Computed values

## tetragonal Ru2TaZn (P4/mmm, tetragonal)
r2SCAN results
resistivity times mean free path along worst axis: 13.0 ×10⁻¹⁶ Ω m²

## trigonal AlCo8Nb3 (P3m1, trigonal)
r2SCAN results
magnetisation: 1.03 T
spin polarisation at Fermi level: -38 %